Computed values

compound, space group, case, functional, remark, result
the gas-phase ion-pair formation e⁻ + CoOF2 → CoOF⁺ + F⁻ + e⁻, -, -, CCSD(T)//ωB97X-D3(BJ), not checked against measurements; some of this molecule's thresholds have a large triples correction; a ground state's spin is unsure, thermodynamic energy threshold E_thr at 0 K 11.12 eV
"amorphous Si3N4 with NH2 and NH surface densities of 4.3 and 4.3 nm⁻², respectively", -, "Hf atom (bonded to 4 Br, and to 2 N of the surface) of intact adsorbed HfBr4, surface coverage 0.86 nm⁻²", PBEsol ΔSCF on r2SCAN+rVV10 geometries, "its lab check passed, but had no case like this; one small patch, and a learned potential made the glass; the surface is metastable, as it has a lower form; its calibration, in a metal, may not carry over; at best metastable, as a reacted form is lower; less sure, as electrons probably drifted into a level that the hole pulls down; less sure for a transition metal in a compound", binding energy Eb of the hafnium 4f7/2 level with respect to the vacuum level of the surface without adsorbates (calibrated to one measured line) 20.70 eV
gas-phase dissociative electron attachment e⁻ + SiMe3(NH2) → SiMe2(NH2) + CH3⁻, -, -, CCSD(T)//ωB97X-D3(BJ), not checked against measurements, thermodynamic energy threshold E_thr at 0 K 3.84 eV
Al2O3 on InGaZnO4 (both amorphous), -, O atom (bonded to 3 Al at 1.78 to 1.89 Å; 2.9 Å from the defect's centre; 5.3 Å into the amorphous Al2O3 from the interface) at an O vacancy with added Cl (charge +1; 5.2 Å into the amorphous Al2O3 from the interface) in a stack, PBEsol ΔSCF on HSE06 geometries, atoms' shifts narrowly missed their lab check; one small model of the interface; the band offset between the layers probably has the wrong sign, EB − ⟨EB⟩ for O 1s (average taken inside the amorphous InGaZnO4 without the defect) 1.25 eV; initial-state contribution to the O 1s core-level shift relative to the mean line position inside defect-free amorphous InGaZnO4 -0.06 eV; final-state contribution to the O 1s core-level shift relative to the mean line inside defect-free amorphous InGaZnO4 1.31 eV
amorphous oxide with a metal composition of In:Ga:Zn = 2:3:1, -, "Ga atom (neighbours O at 1.83, 1.83, 1.84 and 1.86 Å; nearest metal Ga at 2.84 Å; 4.58 Å from the defect) at an O vacancy (charge +1; the missing O was bonded to 1 In and 2 Ga; nearest metals Ga at 1.8 Å, In at 1.9 Å, Ga at 2.8 Å, Ga at 3.2 Å and Ga at 3.6 Å)", DFT-r2SCAN, a learned potential made the glass; this form is never the stable one in HSE06, s contribution to the local spin moment in the PAW sphere 0.002 electrons; p-projected spin density integrated over the atomic PAW sphere 0.001 electrons; spin-up minus spin-down d occupation in the atom's PAW sphere 0.001 electrons
orthorhombic disilicon dinitride oxide, Cmc2_1, "v_Si center, μ_tot(q = 0) = 0 μB, μ_tot(q = -1) = 1 μB, q = 0 in a metastable atomic configuration", HISS, "a lower electronic state was found; one charge is never the lowest (negative U); the carrier changes its orbital on the way; one vibration describes it poorly; such barriers missed their lab check, and real ones can be far lower", "electron capture barrier from Marcus theory (initial charge state 0) 1.30 eV; classical hole capture barrier at charge -1 from the configuration coordinate diagram 0.38 eV; Marcus hole-capture barrier, q = -1 0.12 eV"
amorphous oxide with a metal composition of In:Ga:Zn = 1:1:2, -, "O atom (bonded to 2 In and 2 Zn at 2.03 to 2.32 Å), defect-free, melt-quenched sample 4", DFT-r2SCAN, "such values missed their lab check; a learned potential made the glass; the sign means little, as η is near 1", ¹⁷O quadrupole coupling constant (C_Q) 2.13 MHz; asymmetry parameter η of the electric field gradient tensor 0.98
single Cd atom on free-standing ML 1H-WS2 with one empty S column, -, -, HSE06+rVV10 on r2SCAN+rVV10 geometries, not checked against measurements, cross-layer diffusion barrier starting at the landing site 4.66 eV
amorphous InGaZnO4 of low density (5.24 g/cm³), -, "O atom (neighbours Ga at 1.83 Å (which has 4 O), Ga at 1.85 Å (4 O), Zn at 1.94 Å (4 O)), defect-free, quenched sample 6", DFT-r2SCAN, not checked against measurements; a learned potential made the glass, initial-state O 1s core-level binding energy shift relative to the O average in the defect-free film -0.07 eV
single gas-phase pair of neutral K and Ta atoms, -, "ΔE = E_pair − ΣE_atom, lowest electronic state identified", scalar-relativistic Hartree-Fock, not checked against measurements, interaction energy at a separation of 0.7 Å 602.6 eV; interaction energy at a separation of 0.8 Å 369.3 eV; interaction energy at a separation of 0.9 Å 232.2 eV
reaction Mo(N(CH3)2)4* → Mo(N(CH3)2)3* + N(CH3)2* on Mo(110) precovered with 9.1 NH per nm², -, cell cross-section 1.75 nm^2, optB88-vdW//rev-vdW-DF2, "the same calculation in rev-vdW-DF2 missed its lab check on clean surfaces' barriers; the barrier may be too high, as the path starts above the reactants' lowest state; the layer rearranges into a higher form than its reference, and a lower one may exist", "Ea,app (from the gas-phase reactant) -0.61 eV; ΔETS relative to the clean surface (gas-phase reference for both) 3.32 eV"
"P-doped 2H-WSe2 (P63/mmc, 6.25% of Se sites substituted, 2.0×10²¹ cm⁻³)", -, "layered bulk, neutral dopants in a periodic supercell, undoped r2SCAN+rVV10 lattice parameters, without SOC", HSE06 on r2SCAN+rVV10 geometries, this method missed its lab check, Drude optical mass parallel to c for the rigid valence bands of the undoped host with the same number of holes 1.50 m0; conductivity effective mass perpendicular to c for the undoped host with rigid bands at the same hole concentration 0.687 m0
gaseous ZrCl(OEt), -, name: chloro(ethoxo)zirconium, ωB97M-V without VV10//ωB97X-D3(BJ), a ground state's spin is unsure, permanent dipole moment 3.25 D
gas-phase insertion Ni(tmeda)Cl2 + SiH2 → Ni(SiH2Cl)(tmeda)Cl, -, tmeda: tetramethylethylenediamine, ωB97X-D3(BJ), -, Hirshfeld charge at the Ni center of the product -0.03 e; Hirshfeld charge at the Si center of the product 0.15 e
cleavage of the AlCl–NH3 bond in gas-phase AlCl(NH3), -, -, B2GP-PLYP-D3(BJ)//ωB97X-D3(BJ), not checked against measurements, bond dissociation energy (BDE) at 0 K 0.43 eV
gaseous GeCl, -, name: chlorogermylidyne radical, binary-encounter-Bethe (BEB) theory on Hartree-Fock orbitals with an ωB97M-V threshold, not checked against measurements, total cross section for ionization by electron impact at 8 eV 0.126 Å²; total cross section for ionization by electron impact at 10 eV 0.568 Å²; total cross section for ionization by electron impact at 12 eV 0.975 Å²; total cross section for ionization by electron impact at 15 eV 2.16 Å²; total cross section for ionization by electron impact at 20 eV 3.95 Å²; total cross section for ionization by electron impact at 30 eV 6.02 Å²
amorphous oxide with a metal composition of In:Ga:Zn = 1:2:1, -, "In atom (bonded to 7 O at 2.08 to 2.60 Å), defect-free, melt-quenched sample 2", DFT-r2SCAN, "such values missed their lab check, which had only other elements; a learned potential made the glass", ¹¹⁵In quadrupolar coupling constant C_Q 175 MHz; asymmetry parameter η of the electric field gradient tensor 0.56
amorphous HfO2 film surface with an areal OH density of 6.7/nm², -, "tricarbonyl(trimethylenemethane)ruthenium adsorbed on a full inhibitor layer of (dimethylamino)trimethylsilane (bound by SiMe3(NMe2) + H* → SiC3H9* + C2H7N; 2.5 per nm²), simulation cell cross-section 1.19 nm²", HSE06-D3(BJ)//r2SCAN+rVV10, not checked against measurements; one patch of a glass that a learned potential made, energy change on adsorption of the intact molecule (negative if bound) -0.77 eV
single gas-phase pair of neutral Ne and I atoms, -, "ΔE = E_pair − ΣE_atom, lowest electronic state identified", scalar-relativistic PBE0, not checked against measurements, interaction energy at a separation of 3 Å 0.043 eV
step SiH4* + Cl* → SiH3* + HCl* on NbSi2(10-12) with Si termination, -, -, rev-vdW-DF2, "this method missed its lab check; only an estimate, as no saddle converged", ΔE‡ from the separately adsorbed reactants 1.42 eV
hcp Ru asymmetric 77° GB (9 -5 -4 -3)/(-3 8 -5 -7) with interstitial O, -, "MLFF-screened site, rank 3 out of 116 counting from the most stable, areal solute concentration 1.09 atoms/nm²", LAK + Landauer transport, the same calculation in r2SCAN missed its lab check on pure metals' clean boundaries, added area-specific resistance vs. the undoped boundary 0.057 fΩ m²; specific resistance 0.770 fΩ m²; average probability that an electron coming from the (9 -5 -4 -3) grain is reflected 53.3 %; average probability that an electron coming from the (-3 8 -5 -7) grain is reflected 56.9 %; conductance per area from the Landauer formula 0.7157 ×10¹⁵ S/m²
rupture of the Si–O bond of Si(NHSiH3)(OSiH3)(OH)-OSiH3 (a model cluster for silicon oxynitride) by a water molecule with the aid of H3PO4 in aqueous solution, -, "3 added explicit waters, c(etchant) = 1 mol/L, along the associative path", LC-ωPBE-D3(BJ)/SMD//B3LYP-D4, this method missed its lab check, "overall free-energy barrier ΔG‡ (25 °C, largest climb from the reactants or any earlier minimum) 79.5 kJ/mol; log10 of the per-bond transition state theory rate in s⁻¹ at 25 °C in 1 M etchant -1.1"
polar orthorhombic (Pca21) HfO2 with Gd on 3.12% of the cation sites and F on 1.56% of the anion sites, -, "stress-free, one quasi-random Hf31GdO63F cell", DFT-PBEsol, not checked against measurements, ε∞ (mean) 5.09
elementary step Al(CH2CHCH2)I2* → Al(CH2CHCH2)I* + I* at the Al/Ir-terminated (110) surface of IrAl, -, -, optB88-vdW//rev-vdW-DF2, the same calculation in rev-vdW-DF2 missed its lab check, "energy barrier for the surface reaction from the adsorbed initial state 0.18 eV; Ea,app (from the gas-phase reactant) -3.37 eV"